Simulation summary

Calculations on Pt2NiAl (I4/mmm) with r2SCAN meta-GGA yield a colour CIELAB (L*) of 81, a colour CIELAB (a*) of -1, a colour CIELAB (b*) of 0.00 and a colour CIELAB (C*) of 1.
With r2SCAN meta-GGA, we obtain for Ba$_{3}$Pd$_{8}$Au (R3m) a colour CIELAB (L*) of 75, a colour CIELAB (a*) of -1, a colour CIELAB (b*) of 1 and a colour CIELAB (C*) of 1.
Calculations on PdAl$_{4}$Si (R-3m) with r2SCAN meta-GGA yield a colour CIELAB (L*) of 78, a colour CIELAB (a*) of 3, a colour CIELAB (b*) of -7 and a colour CIELAB (C*) of 8.
With r2SCAN meta-GGA, we obtain for Ti$_{3}$Mn$_{2}$Ru (P4/mmm) a colour CIELAB (L*) of 76, a colour CIELAB (a*) of 0.00, a colour CIELAB (b*) of 0.00 and a colour CIELAB (C*) of 1.
Calculations on Mg$_{6}$ZnGa$_{2}$ (Immm) with r2SCAN meta-GGA yield a colour CIELAB (L*) of 76, a colour CIELAB (a*) of -15, a colour CIELAB (b*) of -20 and a colour CIELAB (C*) of 25.
With r2SCAN meta-GGA, we obtain for CaPdIn2 (Cmcm) a colour CIELAB (L*) of 77, a colour CIELAB (a*) of 0.00, a colour CIELAB (b*) of -1 and a colour CIELAB (C*) of 1.
With r2SCAN meta-GGA, we obtain for Ca2Pd3AgSn4 (P-4m2) a colour CIELAB (L*) of 84, a colour CIELAB (a*) of -2, a colour CIELAB (b*) of 21 and a colour CIELAB (C*) of 21.
Calculations on YbCdSn (P-62m) with r2SCAN meta-GGA yield a colour CIELAB (L*) of 82, a colour CIELAB (a*) of 0.00, a colour CIELAB (b*) of 1 and a colour CIELAB (C*) of 2.